Formula  Symmetry  System  Theory  Remark  Magnetic moment [μB/atom]
MnZn  Pm-3m  +2% biaxial strain in the (110) plane  WC  -  1.44
iron(II) oxide  Fm-3m  +2.4% biaxial strain in the (111) plane  r2SCAN  -  2.00
Nb3Cr3Ga2  Pmm2  -  PBE  -  0.05
Fe7Co  P2/m  -  PBEsol  -  2.21
Na2Mn2PAs  P4mm  spins alternating (100) planes  revPBE  -  0.00
neodymium(III) oxide  P-3m1  -  LAK  -  1.20
TiTa3O8  P2/m  -  HSE06  -  0.12
CdFeO2  P4/mmm  -  LDA  -  0.79
MnFe  Pm-3m  -  BLYP  -  1.64
Co2Ni3Cu3  P4mm  +2% biaxial strain in the (110) plane  PBEsol  doubtful  0.59
Mo2CrN3  P-3m1  at 1.5 GPa  rSCAN  -  0.47
RuPdGe  P4/nmm  +3% biaxial strain in the (001) plane, other dimensions held  PBE  -  0.18